[r2SCAN meta-GGA] SrFeO2 in P4/mmm, Bi substituting for Fe, 1 in 8: density of states within about 0.4 eV of the Fermi energy = 0.245 states/eV per atom, spin polarisation of the electronic states near the Fermi level = -58.71 %, net μ_spin per cell = 24.06 μB, highest spin moment of any atom = 3.534 μB
[AM05] Cu3Mn9C2N in #164: density of states within about 0.4 eV of the Fermi energy = 0.999 states/eV per atom, spin polarisation of the electronic states near the Fermi level = -5.62 %, highest spin moment of any atom = 2.087 μB